DFT results

Task: estimate the r2SCAN meta-GGA result for monoclinic Fe₂VS₄ in Cm.
Answer: average volume per atom 16.5 A^3/atom

Q: What does r2SCAN meta-GGA give for orthorhombic SrYAg₁₀ in Pmmm?
A: The mean net atomic charge of Sr from Bader analysis is 1.43 e, the mean net atomic charge of Y from Bader analysis is 1.77 e and the mean net atomic charge of Ag from Bader analysis is -0.32 e.